DFT results

Within PBEsol, substitutional titanium on the copper site (Ti_Cu) (site 1 of 2) in orthorhombic Ba1 Cu3 O4 (Cmmm) (1 of 12 replaced) is found to have an electronic DOS in a window of about ±0.4 eV centered on the Fermi energy of 0.313 states/eV per atom, a spin polarization ratio near the Fermi energy of -7.09 % and a total magnetic moment per cell of 4.319 Bohr magnetons.
Within r2SCAN, neutral antisite lanthanum on the gold sublattice (La_Au) in monoclinic Au2 La3 Rh7 (C2/m) (36-site supercell) is found to have an electronic DOS in a window of about ±0.4 eV centered on the Fermi energy of 0.649 states/eV per atom.
Within DD-r²SCANH, neutral antisite arsenic on the gallium sublattice (As_Ga) (site 4 of 4) in monoclinic Al3 As5 Ga4 P2 (Cm) (42-site supercell) is found to have a calculated largest energy gap near the Fermi level of 1.136 eV and a calculated gap between the highest occupied and lowest unoccupied levels of 1.136 eV.
Within HSE06, the (010) face of orthorhombic Al1 In4 P2 Sb3 (Imm2) (d_slab = 6.6 Å) is found to have a calculated energy gap of 0.4 eV.
Within PBEsol, a neutral Mo-on-Ir antisite in WMoRu4Ir2 (Amm2) (32-atom cell) is found to have an electronic DOS in a window of about ±0.4 eV centered on the Fermi energy of 0.764 states/eV per atom.
CsKC2 (Pnma) was studied in optB86b-vdW (remark: doubtful: it includes the strain energy of another functional's geometry), where its enthalpy of formation equals 0.2 eV atom⁻¹.
Within vdW-DF-cx, monoclinic Ge4 Pd3 Ru1 (Pm) is found to have a calculated energy gap of 0.0 eV.
The (110) surface of Ru3RhAl4 (P4/mmm) (4.2 Å film) was studied in r²SCAN+SOC, where its work function Φ equals 4.8 eV.
Within vdW-DF-cx, substitutional silver on the tin site (Ag_Sn) in 4H-tin(IV) sulfide (P6_3mc) (1 of 8 replaced) (remark: doubtful) is found to have a total magnetic moment per cell of 0.386 Bohr magnetons and a highest spin magnetic moment among all atomic sites of 0.051 Bohr magnetons.
Within r²SCAN+rVV10, a 2D slab of alpha-ruthenium(III) iodide (R-3) (3-layer) is found to have an electronic DOS in a window of about ±0.2 eV centered on the Fermi energy of 1.086 states/eV per atom.
The (100) surface of CeCu2Si2 (I4/mmm) (8.1 Å film) was studied in LDA (remark: doubtful: it includes the strain energy of another functional's geometry), where its surface energy equals 1.9 J m⁻².
Ta3Mo (I4/mmm) was studied in TM, where its electronic DOS in a window of about ±0.4 eV centered on the Fermi energy equals 1.080 states/eV per atom.
Neutral antisite gold on the cadmium sublattice (Au_Cd) in orthorhombic Au1 Cd1 Rb1 S2 (Pcca) (40-site supercell) was studied in PBEsol (remark: doubtful: the moment doesn't fit the electron count, so bands are partly filled on this k-mesh), where its total magnetic moment per cell equals 0.752 Bohr magnetons and its highest spin magnetic moment among all atomic sites equals 0.159 Bohr magnetons.
A neutral Ti vacancy (15-fold site) in Ti3SnN (Cmcm) (30-atom cell) was studied in HSE06, where its electronic DOS in a window of about ±0.4 eV centered on the Fermi energy equals 0.412 states/eV per atom.
monoclinic Pb3 S1 Se2 (P2_1/m) was studied in PBEsol, where its cell volume per atom equals 27 Å³ per atom.
Substitutional carbon on the nitrogen site (C_N) (next to 6 Hf) in trigonal Hf2 N4 Ti1 Zr1 (P3m1) (1 of 16 replaced) was studied in LDA (remark: doubtful: it includes the strain energy of another functional's geometry), where its substitution energy equals 2.7 eV.